Simulation summary

Calculations on an O atom (bonded to 2 In and 2 Zn; 3.49 Å from the defect) at interstitial H (charge +1; as a hydroxyl; nearest metals Ga at 2.5 Å, In at 2.5 Å, In at 2.6 Å, Ga at 2.7 Å and In at 2.8 Å) in amorphous 4:2:3 indium-gallium-zinc oxide with LAK on r²SCAN geometries (remark: such values missed their lab check; a learned potential made the glass) yield a NQCC C_Q for ¹⁷O of 3.08 MHz.